Computed values

formula	symmetry	method	result
LiFeNbO4	Imma	PBE	longest distance from O to its first shell of neighbours 2.211 Å
ordered W0.25Mo0.75S2	Pmm2	PBE+D3(BJ)	lattice constant a 3.150 Å; lattice constant b 12.09 Å; lattice constant c 5.456 Å; density 5.822 g/cm³; mean distance to the nearest neighbour 2.400 Å; shortest distance from S to its first shell of neighbours 2.399 Å
ordered LiCl0.75Br0.25	R-3m	r2SCAN+rVV10	calculated band gap 5.80 eV
Hg4MgSeTe4	I-4	r2SCAN	density 6.932 g/cm³; mean distance to the nearest neighbour 2.745 Å; lattice constant a 10.24 Å; lattice constant c 6.475 Å; mean distance from the Mg site to its 4 nearest neighbours 2.788 Å